Computed values

When a neutral vacant silver site (Vac$_\text{Ag}$) in rhombohedral LiAgTa$_2$O$_6$ (R3, no. 146) (40-site supercell) is calculated with DFT-PBEsol, the mean outward shift of the defect site's first shell of neighbours is -0.015 Å and the largest shift of a host atom is 0.142 Å. When a sheet of Bi3SbSe3Te3 (Cm) (2 layers) is calculated with DFT (LDA) (remark: doubtful), the electron affinity is 4.75 eV. When a (0 1 0)-oriented orthorhombic Si$_3$Ge$_2$Sn surface (Imm2, no. 44) (slab thickness 6.0 Å, H-passivated) is calculated with PW91 (remark: doubtful: it includes the strain energy of another functional's geometry), the surface energy relative to the bulk and H2 molecules is 0.222 J/m². When a (0 0 1)-oriented tetragonal Ag$_4$WO$_4$ surface (I4/mmm, no. 139) (slab thickness = 4.8 Å) is calculated with DFT (LDA), the computed band gap is 1.29 eV. When trigonal InGaAlP$_3$ (P3m1, no. 156) is calculated with PET-OMAD-S (machine-learned potential), the energy of formation is -0.37 eV/atom. We ran DFT-PBE on the (11-20) surface of InGaTe2 (R-3m) (6.4 Å film) and found that its work function is 4.26 eV. When a neutral lithium interstitial (Li$_\text{i}$) in α-MgCl$_2$ (in the magnesium-rich limit, using a cell of 36 atoms) is calculated with PBE+D3(BJ), the defect formation energy is 1.48 eV. We ran DFT (LDA) on monoclinic Be$_3$CdO$_4$ (Pm, no. 6) and found that its computed widest gap near the Fermi level is 1.666 eV and its computed gap between filled and empty levels is 1.666 eV. We ran DFT-r2SCAN on trigonal CdHgSeTe (P3m1, no. 156) and found that its volume is 32.3 Å³/atom. We ran DFT-PBEsol on the (11-20) surface of NiAs-type SnCu (P63/mmc) (6.2 Å film) and found that its work function is 4.42 eV. When monoclinic Ti$_2$HfVO$_8$ (Pm, no. 6) is calculated with revTPSS, the mean electron mass is 1.77 m_e. We ran PBE+rVV10L on a (0 1 0)-oriented orthorhombic TiO$_2$ surface (Pnma, no. 62) (slab thickness = 9.4 Å) and found that its ionization energy is 7.34 eV. When TiO2 (phase not stated) is measured, the ionisation energy is 7.3 eV. We ran PBE+D3(BJ) on an ultrathin sheet of trigonal NbSSe (P$\bar{3}$m1, no. 164) (4-layer) and found that its cleavage energy is 0.55 J/m2. We ran PBE+D3(BJ) on monoclinic ordered InTe$_{0.5}$Se$_{0.5}$ (Cm, no. 8) and found that its computed band gap is 0.21 eV. We ran MS2 on a neutral vacant silicon site (Vac$_\text{Si}$) (site 12 of 15) in monoclinic ordered Ge$_{0.0625}$Si$_{0.9375}$ (Cm, no. 8) (in the silicon-rich limit, using a cell of 48 atoms) (remark: doubtful: it includes the strain energy of another functional's geometry) and found that its defect formation energy is 3.35 eV. We ran DFT (LDA) on a (11$\bar{2}$0)-oriented hexagonal MoP surface (P$\bar{6}$m2, no. 187) (slab thickness = 8.1 Å) (remark: doubtful: it includes the strain energy of another functional's geometry) and found that its surface energy is 2.84 J/m2.